Simulation summary

PET-OMat-S (machine-learned potential) run on SnGe2Si3N8 [C2/m, monoclinic] finished: enthalpy of formation = -0.31 eV atom⁻¹
DFT-PBE run on MgZnW2O8 [P2, monoclinic] finished: enthalpy of formation = -2.23 eV atom⁻¹
DFT-PBEsol run on Ge5As3 [Pm-3m, cubic] (remark: doubtful: it includes the strain energy of another functional's geometry) finished: enthalpy of formation = 0.11 eV atom⁻¹
DFT-PBEsol run on Ti8N5 [P-4m2, tetragonal] finished: enthalpy of formation = -1.62 eV atom⁻¹
BLYP run on Na5Cl4Br [R-3m, rhombohedral] (remark: doubtful: it includes the strain energy of another functional's geometry) finished: enthalpy of formation = -1.87 eV atom⁻¹
PET-OMat-S (machine-learned potential) run on TaNbPt6 [P4/mmm, tetragonal] finished: enthalpy of formation = -0.56 eV atom⁻¹
MACE-MPA-0 (machine-learned potential) run on LuIn2N3 [Immm, orthorhombic] finished: enthalpy of formation = -0.51 eV atom⁻¹
DFT (LDA) run on Co3Ni2Si10 [C2/m, monoclinic] finished: enthalpy of formation = -0.50 eV atom⁻¹
rSCAN run on ScTeCl, 2D form (remark: doubtful: it includes the strain energy of another functional's geometry) finished: enthalpy of formation = -1.59 eV atom⁻¹
SCAN run on scandium niobate [P-4m2, tetragonal] finished: enthalpy of formation = -3.31 eV atom⁻¹
DFT (r2SCAN) run on V4C3Si [P6_3/mmc, hexagonal] finished: enthalpy of formation = -0.61 eV atom⁻¹
DFT-PBE run on FeCoPdB [I-4, tetragonal] finished: enthalpy of formation = -0.05 eV atom⁻¹